First-principles data

Calculations on Si3C in R3m, rhombohedral (-2% [0001] uniaxial strain) with DFT-PBE yield a volume per atom of 14.7 Å3/atom.
Calculations on ZrCS in C2/m (-2% biaxial strain in the (001) plane) with DFT-PBE yield a volume per atom of 14.8 Å3/atom.
With TPSS, we obtain for InGaN2 in R-3m a volume per atom of 11.2 Å3/atom.
With DFT-PBEsol, we obtain for TaMo3 in P2/m, monoclinic a volume per atom of 15.8 Å3/atom.
With MACE-MPA-0 (machine-learned potential), we obtain for Ba2PbTi3O9 in Cmm2, orthorhombic a volume per atom of 13.6 Å3/atom.
With DFT-PBE, we obtain for Ga4NAs3 in R3m, rhombohedral a volume per atom of 20.7 Å3/atom.
With AM05, we obtain for W2MoSi6 in C222, orthorhombic a volume per atom of 13.2 Å3/atom.
With PET-OMat-S (machine-learned potential), we obtain for CuNi3 in I4/mmm, tetragonal (6 GPa) a volume per atom of 10.7 Å3/atom.
With DFT (LDA), we obtain for alpha-PbSnF4 in P4/nmm a volume per atom of 14.9 Å3/atom.
With DFT-PBEsol, we obtain for ZnGa2SiO6 in P4/mmm, tetragonal a volume per atom of 9.9 Å3/atom.
Calculations on Ta2CN in P-6m2 with SCAN yield a volume per atom of 11.0 Å3/atom.
With DFT-PBE, we obtain for Zr3Ge3N8 in R3, rhombohedral (+1.6% (0001) biaxial strain) a volume per atom of 14.0 Å3/atom.